Simulation summary

Q: What does PBEsol, Reuss's bound at 300 K give for orthorhombic CsGaH4 (Pnma, orthorhombic)?
A: The Reuss-averaged bulk modulus at 300 K (PBEsol) is 7.4 GPa.

Task: estimate the PBEsol, Reuss's bound at 300 K result for trigonal B5CSc2Ti2 (P-3m1, trigonal).
Answer: Reuss-averaged bulk modulus at 300 K (PBEsol) 168.8 GPa

Q: What does PBEsol, Reuss's bound at 300 K give for tetragonal ordered Ba0.2Sr0.8O (I4/m, tetragonal)?
A: The Reuss-averaged bulk modulus at 300 K (PBEsol) is 84.4 GPa.

Q: What does PBEsol, Reuss's bound at 300 K give for elpasolite (dipotassium sodium aluminum hexafluoride)?
A: The Reuss-averaged bulk modulus at 300 K (PBEsol) is 41 GPa.

Task: estimate the PBEsol, Reuss's bound at 300 K result for tetragonal InIr2Th2 (P4/mbm, tetragonal).
Answer: Reuss-averaged bulk modulus at 300 K (PBEsol) 131.8 GPa

Task: estimate the PBEsol, Reuss's bound at 300 K result for M-type lutetium orthotantalate.
Answer: Reuss-averaged bulk modulus at 300 K (PBEsol) 162.7 GPa

Task: estimate the PBEsol, Reuss's bound at 300 K result for LaTaO4 (Cmc21).
Answer: Reuss-averaged bulk modulus at 300 K (PBEsol) 114 GPa

Q: What does PBEsol, Reuss's bound at 300 K give for cubic NaO2Sc (Fd-3m, cubic)?
A: The Reuss-averaged bulk modulus at 300 K (PBEsol) is 114.7 GPa.